r²SCAN run on Ti3ScCo4Ge7 [I4/mmm], random solid solution finished: alloy formation energy relative to the end members = 3.1 meV atom⁻¹, regular-solution coefficient of the mixing energy = 0.061 eV per shared site, net spin magnetization = 0.00 μB per atom, mass per unit volume = 7.36 g/cm³, relative volume deviation from Vegard's law = -0.2 %
r²SCAN run on Zr2.625Rh0.375N4 [Pnma], random solid solution finished: alloy formation energy relative to the end members = 47.1 meV atom⁻¹, regular-solution coefficient of the mixing energy = 1.004 eV per shared site, net spin magnetization = 0.02 μB per atom, mass per unit volume = 6.55 g/cm³, relative volume deviation from Vegard's law = -0.4 %
r²SCAN+rVV10 run on CaSrN [R-3m], random solid solution finished: alloy formation energy relative to the end members = 9.5 meV atom⁻¹, regular-solution coefficient of the mixing energy = 0.057 eV per shared site, mass per unit volume = 2.96 g/cm³, relative volume deviation from Vegard's law = 0.5 %
r²SCAN+rVV10 run on PbxCa1−xSe (x = 0.756) [Fm-3m], random solid solution finished: alloy formation energy relative to the end members = 11.8 meV atom⁻¹, regular-solution coefficient of the mixing energy = 0.128 eV per shared site, mass per unit volume = 7.20 g/cm³, relative volume deviation from Vegard's law = 0.6 %
r²SCAN+U run on Ti2.5V1.5O7 [P1], random solid solution finished: alloy formation energy relative to the end members = -48.6 meV atom⁻¹, regular-solution coefficient of the mixing energy = -0.570 eV per shared site, net spin magnetization = 0.32 μB per atom, mass per unit volume = 4.40 g/cm³, relative volume deviation from Vegard's law = 0.4 %
r²SCAN run on LaY0.125In0.875O3 [Pnma], random alloy finished: alloy formation energy relative to the end members = 2.1 meV atom⁻¹, regular-solution coefficient of the mixing energy = 0.097 eV per shared site, mass per unit volume = 6.97 g/cm³, relative volume deviation from Vegard's law = 0.0 %
r²SCAN run on ZnxCd1−xS (x = 0.255) [F-43m], random solid solution finished: alloy formation energy relative to the end members = 11.2 meV atom⁻¹, regular-solution coefficient of the mixing energy = 0.118 eV per shared site, mass per unit volume = 4.63 g/cm³, relative volume deviation from Vegard's law = -0.3 %
r²SCAN+U run on Sr3V0.5Ru1.5O7 [I4/mmm], random alloy finished: alloy formation energy relative to the end members = -5.1 meV atom⁻¹, regular-solution coefficient of the mixing energy = -0.163 eV per shared site, net spin magnetization = 0.29 μB per atom, mass per unit volume = 5.88 g/cm³, relative volume deviation from Vegard's law = -0.1 %
r²SCAN run on Nb0.75Ti2.25B4 [Immm], random alloy finished: alloy formation energy relative to the end members = -23.0 meV atom⁻¹, regular-solution coefficient of the mixing energy = -0.287 eV per shared site, mass per unit volume = 5.30 g/cm³, relative volume deviation from Vegard's law = 0.0 %
r²SCAN run on CoxZn1−xPt (x = 0.25) [P4/mmm], random solid solution finished: alloy formation energy relative to the end members = 20.0 meV atom⁻¹, regular-solution coefficient of the mixing energy = 0.213 eV per shared site, net spin magnetization = 0.31 μB per atom, mass per unit volume = 15.32 g/cm³, relative volume deviation from Vegard's law = 0.5 %
r²SCAN+U run on (FexGa1−x)2O3 (x = 0.25) [R-3c], random solid solution finished: alloy formation energy relative to the end members = 15.0 meV atom⁻¹, regular-solution coefficient of the mixing energy = 0.200 eV per shared site, mass per unit volume = 6.12 g/cm³, relative volume deviation from Vegard's law = 0.3 %
r²SCAN run on Pt3In0.25Zr0.75 [Pm-3m], random solid solution finished: alloy formation energy relative to the end members = -30.8 meV atom⁻¹, regular-solution coefficient of the mixing energy = -0.657 eV per shared site, mass per unit volume = 17.45 g/cm³, relative volume deviation from Vegard's law = 0.0 %
r²SCAN run on SrAl2In2 [I4/mmm], random solid solution finished: alloy formation energy relative to the end members = 19.6 meV atom⁻¹, regular-solution coefficient of the mixing energy = 0.098 eV per shared site, mass per unit volume = 4.85 g/cm³, relative volume deviation from Vegard's law = -0.4 %
r²SCAN run on HfxSc1−xGe2 (x = 0.75) [Cmcm], random solid solution finished: alloy formation energy relative to the end members = -16.8 meV atom⁻¹, regular-solution coefficient of the mixing energy = -0.269 eV per shared site, mass per unit volume = 8.99 g/cm³, relative volume deviation from Vegard's law = -0.4 %
r²SCAN run on (InxSc1−x)2O3 (x = 0.25) [Ia-3], random solid solution finished: alloy formation energy relative to the end members = 19.5 meV atom⁻¹, regular-solution coefficient of the mixing energy = 0.259 eV per shared site, mass per unit volume = 4.70 g/cm³, relative volume deviation from Vegard's law = 0.2 %
r²SCAN run on ZnGexSi1−xP2 (x = 0.75) [I-42d], random solid solution finished: alloy formation energy relative to the end members = 1.0 meV atom⁻¹, regular-solution coefficient of the mixing energy = 0.021 eV per shared site, mass per unit volume = 3.99 g/cm³, relative volume deviation from Vegard's law = 0.0 %
r²SCAN run on (GdxLa1−x)2CuO4 (x = 0.625) [I4/mmm], random solid solution finished: alloy formation energy relative to the end members = 6.9 meV atom⁻¹, regular-solution coefficient of the mixing energy = 0.104 eV per shared site, mass per unit volume = 7.58 g/cm³, relative volume deviation from Vegard's law = 0.4 %
r²SCAN run on Ir1−xPdx (x = 0.508) [Fm-3m], random solid solution finished: alloy formation energy relative to the end members = 116.5 meV atom⁻¹, regular-solution coefficient of the mixing energy = 0.466 eV per shared site, net spin magnetization = 0.00 μB per atom, mass per unit volume = 17.02 g/cm³, relative volume deviation from Vegard's law = -0.6 %
r²SCAN run on (InxLu1−x)2O3 (x = 0.625) [Ia-3], random solid solution finished: alloy formation energy relative to the end members = 22.2 meV atom⁻¹, regular-solution coefficient of the mixing energy = 0.236 eV per shared site, mass per unit volume = 7.98 g/cm³, relative volume deviation from Vegard's law = 0.3 %
r²SCAN run on ScxIn1−xN (x = 0.631) [Fm-3m], random solid solution finished: alloy formation energy relative to the end members = 33.8 meV atom⁻¹, regular-solution coefficient of the mixing energy = 0.290 eV per shared site, mass per unit volume = 5.94 g/cm³, relative volume deviation from Vegard's law = 0.2 %
r²SCAN+rVV10 run on Bi1.5Ru0.5Te3 [R-3m], random alloy finished: alloy formation energy relative to the end members = 35.9 meV atom⁻¹, regular-solution coefficient of the mixing energy = 0.478 eV per shared site, net spin magnetization = 0.00 μB per atom, mass per unit volume = 7.81 g/cm³, relative volume deviation from Vegard's law = 0.3 %
r²SCAN+rVV10 run on MoxCr1−xTe2 (x = 0.938) [P63/mmc], random solid solution finished: alloy formation energy relative to the end members = 9.2 meV atom⁻¹, regular-solution coefficient of the mixing energy = 0.472 eV per shared site, net spin magnetization = 0.00 μB per atom, mass per unit volume = 7.50 g/cm³, relative volume deviation from Vegard's law = 0.0 %
r²SCAN run on Lu2Ru1.75Sn0.25O7 [Fd-3m], random solid solution finished: alloy formation energy relative to the end members = 3.8 meV atom⁻¹, regular-solution coefficient of the mixing energy = 0.192 eV per shared site, net spin magnetization = 0.00 μB per atom, mass per unit volume = 8.66 g/cm³, relative volume deviation from Vegard's law = 0.0 %
r²SCAN+rVV10 run on PbxLa1−xSe (x = 0.5) [Fm-3m], random solid solution (remark: The cell didn't keep the structure that is given, since its atoms moved up to 1.4 Å from their sites, so its values are those of a distorted form) finished: alloy formation energy relative to the end members = 35.7 meV atom⁻¹, regular-solution coefficient of the mixing energy = 0.286 eV per shared site, mass per unit volume = 6.98 g/cm³, relative volume deviation from Vegard's law = 5.2 %
r²SCAN+rVV10 run on WTe1.867S0.133 [P63/mmc], random alloy finished: alloy formation energy relative to the end members = 8.6 meV atom⁻¹, regular-solution coefficient of the mixing energy = 0.207 eV per shared site, mass per unit volume = 9.33 g/cm³, relative volume deviation from Vegard's law = 0.7 %
r²SCAN run on Nb5Ge2.25Ga0.75 [I4/mcm], random solid solution finished: alloy formation energy relative to the end members = -7.0 meV atom⁻¹, regular-solution coefficient of the mixing energy = -0.099 eV per shared site, mass per unit volume = 8.46 g/cm³, relative volume deviation from Vegard's law = -0.1 %
r²SCAN run on SnxS1−xO2 (x = 0.881) [P42/mnm], random solid solution finished: alloy formation energy relative to the end members = -41.9 meV atom⁻¹, regular-solution coefficient of the mixing energy = -1.197 eV per shared site, mass per unit volume = 6.37 g/cm³, relative volume deviation from Vegard's law = 2.8 %
r²SCAN+rVV10 run on SnS1−xTex (x = 0.75) [Pnma], random solid solution finished: alloy formation energy relative to the end members = 20.0 meV atom⁻¹, regular-solution coefficient of the mixing energy = 0.214 eV per shared site, mass per unit volume = 6.03 g/cm³, relative volume deviation from Vegard's law = 1.5 %
r²SCAN run on Cu2GeSe2.267S0.733 [Imm2], random solid solution finished: alloy formation energy relative to the end members = 5.1 meV atom⁻¹, regular-solution coefficient of the mixing energy = 0.055 eV per shared site, mass per unit volume = 5.37 g/cm³, relative volume deviation from Vegard's law = -0.1 %
r²SCAN+rVV10 run on (AsxSb1−x)2Te3 (x = 0.9) [R-3m], random solid solution finished: alloy formation energy relative to the end members = 1.5 meV atom⁻¹, regular-solution coefficient of the mixing energy = 0.042 eV per shared site, mass per unit volume = 6.18 g/cm³, relative volume deviation from Vegard's law = 1.2 %
r²SCAN run on Lu0.375Bi0.625VO4 [I41/amd], random alloy finished: alloy formation energy relative to the end members = 6.8 meV atom⁻¹, regular-solution coefficient of the mixing energy = 0.174 eV per shared site, mass per unit volume = 6.28 g/cm³, relative volume deviation from Vegard's law = 0.0 %
r²SCAN run on SrZrxSn1−xO3 (x = 0.625) [Pnma], random solid solution finished: alloy formation energy relative to the end members = -7.3 meV atom⁻¹, regular-solution coefficient of the mixing energy = -0.155 eV per shared site, mass per unit volume = 5.77 g/cm³, relative volume deviation from Vegard's law = 0.0 %